DFT results

According to rev-vdW-DF2, the reaction Ir(cyclo[CCH2CH2CHCHCH2CH2CH])(MeCp)* → Ir(MeCp)* + cyclo[CCH2CH2CHCHCH2CH2CH]* on Ir(111) precovered with 3.7 N per nm² (1.61 nm² cell) (remark: DFT didn't follow the whole path) has an Ir-C separation at the saddle point for the dissociating bond of 2.76 Å, a ν$_{imag}$ of the transition state (magnitude, slab frozen) of 48 cm⁻¹, a net Bader charge of the adsorbate at the transition state of -0.12 e and a change in forward activation energy on including zero-point energy of -0.12 eV.